- ordered Zr0.5Hf0.5Si2 [P2/c]: SevenNet-0 (machine-learned potential) shear modulus (Hill average) 50.09 GPa, Young's modulus (Hill average) 133.2 GPa, Poisson's ratio (Hill average) 0.329, longitudinal speed of sound in a polycrystal 5.518 km/s, transverse speed of sound in a polycrystal 2.783 km/s, elastic Debye temperature 366.0 K
- MgZnSSe [R3m]: vdW-DF-cx electron effective mass 0.16 m_e
- SrCaZr2O6 [I-42m]: SevenNet-0 (machine-learned potential) volume 14.0 Å³/atom
- ordered GaSe0.5S0.5 [P3m1], -4.5% biaxial strain in the (0001) plane: PBE+D3(BJ) volume 21.6 Å³/atom
- ordered InAs0.75P0.25 [P-43m]: r²SCAN volume 27.8 Å³/atom
- HgMg2S3 [P6_3mc]: PBE+D3 hole mass (harmonic mean over directions) 0.504 m_e
- Li2N2S3O3 [C2]: DFT-LDA (remark: doubtful: the gap is so narrow that the bands may be inverted) electron effective mass 1.08 m_e
- ordered Mo0.75W0.25S2, isolated sheet: GFN1-xTB (tight binding) computed band gap 1.46 eV
- InGa5N6 [Cm], +1% biaxial strain in the (001) plane: GGA-PBE longest distance from N to its first shell of neighbours 2.159 Å, strain normal to the (001) plane -0.739 %
- ordered TaAs0.5P0.5 [Imm2], +4.5% uniaxial strain along [010]: GGA-PBE lattice constant a 3.328 Å, lattice constant b 3.572 Å, lattice constant c 11.41 Å, density 11.46 g/cm³, mean distance to the nearest neighbour 2.566 Å, shortest distance from As to its first shell of neighbours 2.631 Å
- In3AlAs4 [Cm], Cm order with 46% unlike pairs: LAK computed band gap 1.10 eV
- Ga4C [P-43m]: r²SCAN+rVV10 density of states within about 0.2 eV of the Fermi level 0.311 states/eV per atom